DFT results

crystal	space group	system	method	remark	result
Ti2Au4Cd3	P-3m1	-	DFT (PBEsol)	-	compression modulus 130 GPa
AlTi₄GeC₂	P6̄m2	-	LAK	-	near-Fermi-level density of states (DOS, window half-width ≈ 0.2 eV) 0.375 states/eV per atom
Pt₂BaGe	P6₃/mmc	-	HISS	-	calculated band gap 0.00 eV
ZrSiC₂	R3m	-	r²SCAN+rVV10	without LO-TO splitting	highest-frequency Γ mode without LO–TO splitting 865 1/cm
Pd₇Fe	Fm3̄m	+2.25% biaxial strain in the (110) plane	HSE06 hybrid DFT	doubtful: the cells may be in different spin or electronic states, so their differences needn't come from the stated change	magnetic moment per atom 0.74 μ_B/atom
Pt₂S₃Te	P1̄	at 1 GPa	DFT (PBEsol)	-	near-Fermi-level density of states (DOS, window half-width ≈ 0.4 eV) 0.259 states/eV per atom
SrK6F8	R-3	-	r2SCAN meta-GGA	doubtful	hole eff. mass (directional harmonic avg.) 5.297 mₑ
TiPbAs₂O₈	C2/m	+3% biaxial strain in the (010) plane	HSE06 hybrid DFT	-	effective mass of electrons 1.28 mₑ